According to PET-MAD-S 1.6 (machine-learned potential), CuIn₂SbS₂ (space group I4̄m2) has an atomic volume of 25.3 Å³/atom.
At the PBEsol+D3 level, GaAlO3 (space group R-3) (+1.6% biaxial strain in the (0001) plane) shows an atomic volume of 9.3 Å³/atom.